DFT results

compound; case; method; remark; distance between K and its nearest neighbor Te in the -3 charge state [Å]; distance of the K atom from the lattice site, charge -3 [Å]
2H-molybdenum(IV) telluride; K_Mo; r2SCAN+rVV10; this charge state isn't settled; 2.99; 0.07